r²SCAN run on YInTiO₅ [C2/c] finished: net moment = 0.00 μB per atom